DFT results

compound	symmetry	case	functional	remark	calculated bandgap [eV]
(110) Ca2Pd2In3 surface	C2/m	thickness t = 8.0 Å	HSE06	-	0.0
Pb5S3Se2	C2/m	(100) surface, 12.2 Å film	PBEsol	-	0.8
SrNiSi2	-	(11-20) slab, ~10 Å thick, indexed on the ordered crystal's axes, outermost Ni replaced by Pt	vdW-DF2	-	0.0
(100) Pt2CuZn surface	I4/mmm	thickness t = 9.9 Å	HSE06	-	0.0
(100) FeAsTe surface	P2_1/c	thickness t = 11.2 Å	HSE06	-	1.5
Sc6As2PSb3	C2/m	-	r2SCAN+SOC	-	0.0
Mn2FeAl	Fm-3m	-	LDA	not the ground state	0.0
(101) Rh2AgZn3 surface	P4/mmm	thickness t = 11.5 Å	HSE06	-	0.0